{"formula": "tetragonal (P42/nmc) ZrO2 with Al on 12.5% of the cation sites and compensating vacancies on 3.12% of the O sites", "case": "clamped to the polar phase's (001) plane at 0% biaxial strain, in its own lowest orientation, one quasi-random Zr28Al4O62 cell", "xc": "r2SCAN+rVV10", "remark": "not checked against measurements; the tetragonal cell is distorted, and is tetragonal only on average", "mean optical permittivity": 4.81}
{"formula": "polar Pca2₁ Hf0.75Zr0.25O2 containing Sc on 12.5% of cation sites together with compensating O-site vacancies on 3.12% of O sites", "case": "cell and ions relaxed to zero stress, single Hf21Zr7Sc4O62 SQS cell", "xc": "r2SCAN", "remark": "not checked against measurements", "mean optical permittivity": 4.71}
{"formula": "Ru solute at the fcc Ir Σ5 (001) twist grain boundary", "case": "most open Ir substitutional site, solute coverage 1/0.74 nm⁻²", "xc": "r2SCAN", "remark": "this method missed its lab check", "segregation energy from a substitutional site in bulk Ir (negative if bound) [eV]": 0.20}
{"formula": "the aqueous cleavage of the Si-N bond of Si(NH2)3-N(SiH3)2 (a cluster model of silicon nitride) by HF with H3PO4", "case": "3 further explicit waters, etchant at 1 mol/L, its parts already together, associative path", "xc": "r2SCAN-D4/SMD//B3LYP-D4", "remark": "this method missed its lab check", "Gibbs energy of the eighth transition state relative to the separated reactants (Si-F forms, 25 °C) [kJ/mol]": -52.6, "Gibbs energy of the eighth intermediate relative to the separated reactants (adduct, 25 °C) [kJ/mol]": -139.0, "Gibbs energy of the ninth transition state relative to the separated reactants (H transfer, 25 °C) [kJ/mol]": -92.7, "Gibbs energy of the ninth intermediate relative to the separated reactants (adduct, 25 °C) [kJ/mol]": -92.8, "Gibbs energy of the tenth transition state relative to the separated reactants (Si-N breaks, 25 °C) [kJ/mol]": -78.8}
{"formula": "hydroxylated monoclinic HfO2(-111), with 2.3 terminal OH and 2.3 bridging OH per nm²", "case": "Cl atom (in Cl2OV; bonded to V) of the adsorbed product of the step O-H* + VOCl3 → O-VOCl2* + HCl, coverage 0.76 per nm²", "xc": "r2SCAN ΔSCF on r2SCAN+rVV10 geometries", "remark": "its lab check passed, but had no case like this; the product may have lower forms", "core-level Cl 2p3/2 binding energy (from the vacuum level of the adsorbate-free surface, calibrated to one measured line) [eV]": 203.49}
{"formula": "reaction cyclo[C(CH3)N(CH3)SiN(CH3)]* → SiN(C(CH3)(NCH3))(CH3)* on Ni/Si-terminated NiSi(010) (axes b < a < c)", "xc": "r2SCAN+rVV10//rev-vdW-DF2", "remark": "the same calculation in rev-vdW-DF2 missed its lab check", "activation barrier from the adsorbed reactant [eV]": 0.19}
{"formula": "beta-gallium sesquioxide", "sg": "C2/m, No. 12", "case": "Be_{Ga}–Fe_{Ga} center, charge -1, spin 5/2, on the Ga site with 4 O at a mean 1.84 Å and the Ga site with 6 O at a mean 2.00 Å, about C1 symmetry, nucleus: Fe with 6 O at 1.91 to 2.26 Å, part of the defect and with the most spin", "xc": "HSE06", "remark": "transition-metal guests' couplings missed their lab check; the orbital term is left out, and may be large", "principal ⁵⁷Fe hyperfine value (smallest in size) [MHz]": -20.3, "principal ⁵⁷Fe hyperfine value (middle in size) [MHz]": -20.5, "principal ⁵⁷Fe hyperfine value (largest in size) [MHz]": -20.7, "core-polarization part of the isotropic ⁵⁷Fe hyperfine coupling [MHz]": -29.7}
{"formula": "a-In-Zn-O (cation ratio In:Zn = 1:3)", "case": "81 O atoms, sample 5, generated by quenching, no defect introduced", "xc": "r2SCAN", "remark": "such values missed their lab check; a learned potential made the glass", "mean size of the quadrupole coupling C_Q of ¹⁷O (over all) [MHz]": 2.38, "mean size of the quadrupole coupling C_Q of ¹⁷O (over the 9 bonded to 3 metals) [MHz]": 3.91, "mean size of the quadrupole coupling C_Q of ¹⁷O (over the 68 bonded to 4 metals) [MHz]": 2.18, "mean size of the quadrupole coupling C_Q of ¹⁷O (over the 4 bonded to 5 metals) [MHz]": 2.17}
{"formula": "amorphous In-Ga-Zn-O (In:Ga:Zn = 5:1:3)", "case": "In atom (bonded to 5 O; to 6 O without the defect; 2.67 Å from the defect) at interstitial H (charge -1; as a hydroxyl; nearest metals Ga at 2.3 Å, Zn at 2.4 Å, In at 2.7 Å, Zn at 2.8 Å and In at 2.9 Å)", "xc": "HSE06 on r2SCAN geometries", "remark": "such values missed their lab check, which had only other elements; a learned potential made the glass; it may ionize in a larger cell; metals trap two of the electrons, and in HSE06 such forms are almost never as stable as charge +1; includes a lasting rearrangement of the glass; the sign means little, as η is near 1", "quadrupole coupling C_Q of ¹¹⁵In [MHz]": -204}
{"formula": "tetragonal (P42/nmc) HfO2 with Gd on 6.25% of the cation sites and compensating vacancies on 1.56% of the O sites", "case": "clamped to the polar phase's (111) plane at -1% biaxial strain, in its own lowest orientation, one quasi-random Hf30Gd2O63 cell", "xc": "HSE06 on r2SCAN+rVV10 geometries", "remark": "not checked against measurements; the tetragonal cell is distorted, and is tetragonal only on average; 4f levels left out", "highest filled level relative to the polar Pca21 film's (aligned at the anions) [eV]": -0.04, "lowest empty level relative to the polar Pca21 film's (aligned at the anions) [eV]": 1.05}
{"formula": "adsorbed Si2H6 on rutile TiO2(110) after fluorination to 5.2 terminal plus 5.2 bridging F per nm²", "case": "non-dissociative adsorption, θ = 0.87 nm⁻²", "xc": "r2SCAN+rVV10", "remark": "the surface is metastable, as it has a lower form; at best metastable, as a reacted form is lower in r2SCAN+rVV10; some Bader basins are ill defined", "net Bader charge on the adsorbate [e]": 0.04}
{"formula": "1L-TiOF2 in the NbOI2-type phase", "case": "nonpolar reference, at the polar phase's lattice", "xc": "PBEsol", "remark": "not checked against measurements; the polar form is unstable", "energy relative to the polar form [meV per 8-atom cell]": 208.44}
{"formula": "adsorbate layer of NH on Ni2Al3(10-11) with Al termination", "case": "supercell area of 1.21 nm²", "xc": "RPBE//rev-vdW-DF2", "remark": "not checked against measurements", "mean formation energy per adsorbate (0.8 per nm², against NH3(g) and H2(g)) [eV]": -0.84, "mean formation energy per adsorbate (2.5 per nm², against NH3(g) and H2(g)) [eV]": -0.84, "mean formation energy per adsorbate (4.1 per nm², against NH3(g) and H2(g)) [eV]": -0.80}
{"formula": "CH2 adsorbate on the Rh(111) slab with a pre-existing adlayer of 1.9 Cp rings/nm²", "case": "supercell area of 1.57 nm²", "xc": "r2SCAN+rVV10//rev-vdW-DF2", "remark": "the same calculation in rev-vdW-DF2 missed its lab check on clean surfaces; the slab's lower magnetic state isn't used; the clean surface's cell may differ in width", "change in adsorption energy from the clean surface (positive if weaker) [eV]": 0.11}
{"formula": "Zr(CH3CH(CH2)CH3)Cl3_ads → ZrCl3_ads + CH3CH(CH2)CH3_ads on Al-terminated D023-ZrAl3(110)", "xc": "r2SCAN+rVV10//rev-vdW-DF2", "remark": "this method puts whole depositions too far uphill", "reaction energy (each species adsorbed separately) [eV]": 0.50}
{"formula": "amorphous InGaZnO4 quenched at 3 K/ps", "case": "In atom (bonded to 6 O; 2.86 Å from the defect) at interstitial H (charge +1; as a hydroxyl; nearest metals Ga at 2.4 Å, Zn at 2.5 Å, In at 2.9 Å, Zn at 3.0 Å and Ga at 3.3 Å)", "xc": "HSE06 on r2SCAN geometries", "remark": "such values missed their lab check, which had only other elements; a learned potential made the glass", "quadrupole coupling C_Q of ¹¹⁵In [MHz]": 203}